First-principles data

formula	space group	functional	formation energy [eV/atom]
monoclinic SnHfGeSiO8	P2	DFT (PBEsol)	-2.46
tetragonal SnTiPbSrO6	P4mm	DFT (PBEsol)	-2.36